According to LDA, W3NbS5Te3 (Cm, #8) (remark: doubtful: it includes the strain energy of another functional's geometry) has an E_form of -0.73 eV per atom.

At the PBEsol level, the (10-10) NiCo surface (R-3m, #166) (4.9 Å film) shows a surface formation energy of 2.79 J/m^2.

According to PBE, the (100) m-ZrO2 surface (5.1 Å film) has an IP of 7.33 eV.

At the GLLB-SC level, a 2D form of P2S3 (P-1, #2) (2 layers) shows a calculated band-gap energy of 3.39 eV.

At the LDA level, a neutral tin vacancy (V_Sn) in SnNaP (P63mc, #186) (24-atom cell) shows a mean radial shift ⟨Δr⟩ of the defect's first neighbours (negative if inward) of -0.280 Å and a maximum host-atom displacement of 0.355 Å.

At the BLYP level, the (11-20) Rb2O surface (R-3m, #166) (10.7 Å film) shows a conduction band minimum below the vacuum level of 1.68 eV.

According to PBE, a neutral niobium vacancy (V_Nb) in Nb2C (P-3m1, #164) (27-atom cell, C-rich) has an energy of formation of 3.74 eV.

According to PBEsol, a lithium substitutional on gold (Li_Au) in AuPt (P-6m2, #187) (1 in 18) has a ΔE_sub of -1.75 eV.

According to r2SCAN+rVV10, a 2D form of BiSbSTe2 has a conduction band minimum below the vacuum level of 4.36 eV.

According to PBE, a strontium substitutional on potassium (Sr_K) (site 2 of 3) in K5Cl4Br (R-3m, #166) (20% Sr) has an a of 4.417 Å and a unit-cell edge length c of 59.04 Å.

At the HSE06@PBE level, the (10-10) surface of Mg2ZnO3 (P-3m1) (5.1 Å film) shows a calculated lowest direct bandgap of 3.707 eV.

At the PBE+D3(BJ) level, a neutral magnesium-on-tin antisite (Mg_Sn) (site 1 of 2) in Sn2MgO3 (P21/m, #11) (24-atom cell, from the pure elements) shows an energy of formation of -1.93 eV.

At the PBEsol level, the (100) BiGa surface (P4/nmm, #129) (9.3 Å film) shows a density of electronic states g(E) within roughly 0.2 eV on either side of the Fermi level of 0.406 states/eV per atom.

In experiments on TiO2 (anatase, I41/amd), the electron affinity is 3.9 eV. According to PBE, the (110) anatase TiO2 surface (I41/amd, #141) (6.7 Å film) has a conduction band minimum below the vacuum level of 4.29 eV.

At the PET-OMat-S+D3(BJ) (machine-learned potential) level, a neutral magnesium vacancy (V_Mg) (site 2 of 2) in ZnMg3O4 (P-42m, #111) (under -1% of biaxial strain in the (001) plane, 32-atom cell, from the pure elements) shows an energy of formation of 8.63 eV.

According to PET-MAD-S 1.6 (machine-learned potential), B2 ScCd (Pm-3m) has an E_form of -0.33 eV per atom.